{"formula": "isolated Sc⁰–Sb⁰ atom pair", "case": "pair energy minus the sum of the isolated-atom energies, lowest state found", "xc": "scalar-relativistic CCSD(T)", "remark": "not checked against measurements", "V(r = 1.2 Å) [eV]": 78.90, "V(r = 1.3 Å) [eV]": 53.38, "V(r = 1.4 Å) [eV]": 36.01, "V(r = 1.5 Å) [eV]": 24.16, "V(r = 1.6 Å) [eV]": 16.10, "V(r = 1.8 Å) [eV]": 6.608}
{"formula": "ZrO₂:Ca (Pca2₁, 6.25% cation-site substitution, 3.12% of O sites vacant for charge balance)", "case": "stress-free, Zr₃₀Ca₂O₆₂ SQS supercell, one configuration", "xc": "r2SCAN+rVV10", "remark": "not checked against measurements; the polar phase is strongly distorted", "arithmetic mean of the Voigt and Reuss bulk moduli [GPa]": 208, "isotropic aggregate shear modulus, (GV + GR)/2 [GPa]": 87}
{"formula": "monoclinic HfO₂", "case": "Ti-for-Hf substitution (Ti_Hf), charge -2, spin 1, about C1 symmetry, nucleus: O with 3 Hf at 2.10 to 2.18 Å and 1 Ti at 2.25 Å, 2.25 Å from the atom with the most spin", "xc": "DD-PBE0 on HSE06 geometries", "remark": "the sign means little, as η is near 1", "¹⁷O quadrupole coupling constant [MHz]": -0.64}
{"formula": "reaction RhH(CO)₄(g) + Si₂H₆(g) → Rh(SiH₃)(CO)₄(g) + SiH₄(g)", "xc": "PW6B95-D3(BJ)//ωB97X-D3(BJ)", "remark": "not checked against measurements", "Δ‡H at 298 K (singlet PES, referenced to separated reactants) [kJ/mol]": 193.6}
{"formula": "wurtzite GaN", "sg": "P63mc", "case": "Ru on Ga's site, charge +1, no free-carrier scattering, 1e20 defects/cm³, averaged over directions", "xc": "PBEsol (partly with r2SCAN force constants) + T-matrix and Boltzmann transport", "remark": "the same calculation in r2SCAN missed its lab check on dopants that give free carriers; the defect's scattering is probably a little low; from a small supercell, whose images affect the defect strongly", "κph at 300 K for a 20 nm phonon-boundary scattering length [W/m·K]": 16.5, "κph at 300 K for a 100 nm phonon-boundary scattering length [W/m·K]": 37.2, "κph at 300 K for a 1000 nm phonon-boundary scattering length [W/m·K]": 73.7}
{"formula": "uncovered (110) face of tungsten", "case": "W atom (in C5O5W; bonded to 5 C, and to 3 W of the surface) of the adsorbed product of the step W(CO)6 → W(CO)5* + CO*, surface coverage 0.88 nm⁻²", "xc": "r2SCAN+rVV10", "remark": "the product may have lower forms", "distance from W to its nearest bonded C neighbour [Å]": 2.03, "largest bond length d(W–C) [Å]": 2.22, "shortest bond length W-W (to the surface) [Å]": 2.73, "longest bond length W-W (to the surface) [Å]": 3.36, "perpendicular height above the outermost heavy atom of the adsorbate-free substrate [Å]": 2.2}
{"formula": "the Σ31 (651)[-111] symmetric tilt grain boundary in bcc Fe", "xc": "RPBE", "remark": "not checked against measurements; may depend on the cell's size", "work of separation, W_sep [J m⁻²]": 3.33}
{"formula": "InGaZnO₄ in the amorphous state", "case": "Zn atom (neighbours O at 1.98, 2.12, 2.14 and 2.20 Å; H at 1.64 Å; nearest metal Zn at 2.69 Å; 1.64 Å from the defect) at an O vacancy holding one H (charge -1; as H on metal; the missing O was bonded to 1 In, 1 Ga and 2 Zn; nearest metals Zn at 1.9 Å, Zn at 2.1 Å, In at 2.7 Å, Ga at 2.7 Å and Zn at 3.1 Å)", "xc": "HSE06 on r2SCAN geometries", "remark": "such values missed their lab check; a learned potential made the glass; metals trap two of the electrons, and in HSE06 such forms are almost never as stable as charge +1", "⁶⁷Zn NQCC (C_Q) [MHz]": 25.9, "quadrupolar asymmetry parameter ηQ": 0.25}